Simulation summary

crystal  space group  system  method  remark  result  observed
YMo2Si2C  P4/mmm  Ge substituting for Si, 1 in 16  SG4  doubtful: it includes the strain energy of another functional's geometry  substitution energy 0.3 eV  -
NbCo3  -  (0001)-oriented film, about 14 Å thick, with Ir for the outermost Co  HSEsol  -  density of states within about 0.2 eV of the Fermi level 0.502 states/eV per atom  -
SnGe5  P21/m, no. 11  Si at the Sn position, 1 in 8  r2SCAN  -  density of states within about 0.4 eV of the Fermi level 0.042 states/eV per atom  -
CaScTiPt2  I-4m2, no. 119  -  r2SCAN+SOC  -  density of states within about 0.2 eV of the Fermi level 0.808 states/eV per atom  -
Al2PAs  C2/m, no. 12  -  HSE06  -  density of states within about 0.4 eV of the Fermi level 0.148 states/eV per atom  -
CrCoP  Pnma, no. 62  (010) surface, 5.2 Å film  PET-OMat-S (machine-learned potential)  -  surface energy 2.3 J/m²  -
Ga4Se3S  Pmn21, no. 31  neutral antisite Se on the S sublattice, 32-atom cell  r2SCAN+D3(BJ)  -  calculated widest gap near the Fermi level 1.567 eV; calculated gap between filled and empty levels 1.567 eV  -
SnSe2  C2/m, no. 12  -  r2SCAN+D3(BJ)  -  lattice constant a 6.625 Å; lattice constant b 3.829 Å; lattice constant c 18.77 Å; density 5.829 g/cm³; mean distance to the nearest neighbour 2.712 Å; mean distance from Se to its 3 nearest neighbours 2.713 Å  SnSe2 (trigonal, P-3m1): density = 6.01 g/cm³
Zr3SiO8  I-42m, no. 121  -  HSE06  -  calculated widest gap near the Fermi level 5.698 eV; calculated gap between filled and empty levels 5.698 eV  -
natisite-type Na2TiGeO5  -  neutral antisite Ti on the Ge sublattice, 36-atom cell  HSE06  -  calculated widest gap near the Fermi level 5.356 eV; calculated gap between filled and empty levels 5.356 eV  -
Cr3NbTi2N6  P3m1, no. 156  neutral N vacancy (site 6 of 6), 48-atom cell, from the pure elements  PBEsol  -  formation energy 2.2 eV  -
Re2SSe3  P-1, no. 2  isolated sheet, 1 layer  MS0  doubtful: it includes the strain energy of another functional's geometry  formation energy -0.4 eV per atom  -
Nb4SbSe8  F-43m, no. 216  (001) surface, 15.8 Å film  r2SCAN+D3(BJ)  -  density of states within about 0.2 eV of the Fermi level 0.419 states/eV per atom  -
Co2AgAl  P-6m2, no. 187  (11-20) surface, 8.0 Å film  r2SCAN+rVV10  -  magnetic moment 0.8 μB per atom  -
Sr5Ca3Ni4  P1  -  r2SCAN  -  density of states within about 0.4 eV of the Fermi level 0.857 states/eV per atom; energy of mixing from Ca2Ni and Sr2Ni in the C2/m structure 6.791 meV/atom  -
PdIn2  C2/m, no. 12  Sn at the In position (11-fold site), 1 in 24  optB88-vdW  doubtful: it includes the strain energy of another functional's geometry  substitution energy 0.2 eV  -